Crystal, System, Functional, Remark, Result
"amorphous Si₃N₄ with 4.3 F and 4.3 NH per nm², with adsorbed WF₆", 0.86 intact molecules per nm², HSE06-D3//r2SCAN+rVV10, "not checked against measurements; one small patch, and a learned potential made the glass; the surface is metastable, as it has a lower form; at best metastable, as a reacted form is lower in r2SCAN+rVV10", binding energy to the surface (negative if bound) -0.48 eV
EtOH adsorbed on bare TiC(100), "coverage 0.82 per nm², intact", rev-vdW-DF2, the same calculation in r2SCAN+rVV10 missed its lab check, binding energy to the surface (negative if bound) -0.77 eV
Al(C2H5)2(hfac) adsorbed on Al/Cu-terminated η2-CuAl(001) (axes b < c < a), hfac: hexafluoroacetylacetonate, RPBE//rev-vdW-DF2, the same calculation in rev-vdW-DF2 missed its lab check, "ΔE_ads (negative for stable adsorption) -0.69 eV; energy of formation from Al(s), CH₄(g), H₂O(g), HF(g) and H₂(g) 12.29 eV"
Ti(N(CH3)2)2Cl2 adsorbed on Si-terminated C54-TiSi2(111) precovered with 8.8 Si per nm², slab cell with a surface area of 1.36 nm², optB88-vdW//rev-vdW-DF2, the same calculation in rev-vdW-DF2 missed its lab check on clean surfaces, ΔE_ads (negative for stable adsorption) -0.96 eV
CH₃C(CH₂)CH₃ on Ni(111), -, rev-vdW-DF2, this method missed its lab check, ΔE_ads (negative for stable adsorption) -1.11 eV; formation energy w.r.t. CH₄(g) + H₂(g) 2.18 eV
"WCl5 adsorbed on Si(100)-(2×1), with one NH2 and one H on each dimer, and every NH2 on the same side of the row", "coverage 0.85 per nm², intact", rev-vdW-DF2//r2SCAN+rVV10, "not checked against measurements; the gap nearly closes, so it's sensitive to the cell and method", binding energy to the surface (negative if bound) -1.57 eV
SiMe4 adsorbed on bare Pd(111), 0.95 intact molecules per nm², rev-vdW-DF2, the same calculation in r2SCAN+rVV10 missed its lab check, binding energy to the surface (negative if bound) -0.57 eV
WF₆ adsorbate on the clean (110) face of rutile-structured GeO₂, 0.93 intact molecules per nm², ωB97M-V//r2SCAN+rVV10, "not checked against measurements; partly dissociated, with a bond stretched by over 18%; depends on the slab's thickness", binding energy to the surface (negative if bound) -1.02 eV